Computed values

According to r²SCAN+rVV10, orthorhombic SrCaMgP2 [Cmc21] has a volume of 25 Å³/atom.

According to r²SCAN+rVV10, tetragonal Y5Sb4S [I4/m] has a volume of 28 Å³/atom.